DFT (r2SCAN) gives the neutral V_O defect in Ba9Sc2Si6O24 (space group R-3, No. 148) a vacancy-induced Δμ_tot of 0.00 μB. DFT (r2SCAN) gives the (111) surface of ZrSi26C27 (space group F-43m) (remark: may be polar) an E_surf of 3.6 J/m². DFT (r2SCAN) gives Rh2CrSn (space group I4/mmm) a mean atomic volume of 15 Å^3/atom. DFT (r2SCAN) predicts that the (013) surface of Ti7Ta8RuC16 (space group P-1, No. 2) has a vacuum work function of 3.8 eV. r2SCAN+rVV10 predicts that Li2ZnSiTe4 (space group I-42m) (remark: with most of the surface rearranged) has an equilibrium crystal shape (ECS) elongation of 1.09, a flatness of the Wulff polyhedron of 1, an area fraction of the dominant facet family in the Wulff shape of 55 %, an area-averaged γ of the equilibrium crystal shape (ECS) of 0.43 J/m², a ΔEf (5 nm particle) of -0.488 eV atom⁻¹ and a sphericity of the equilibrium crystal shape of 0.95. DFT (r2SCAN) predicts that Sc35IrSb18P18 (space group P3m1, No. 156) has a bulk modulus B0 of 87 GPa. r2SCAN+U gives Fe4Ti2O9 (space group C2/c, No. 15) a bulk modulus B0 of 188 GPa. r2SCAN+rVV10 gives Ba4AsBr5 (space group Immm, No. 71) a formation energy of -2.2 eV atom⁻¹.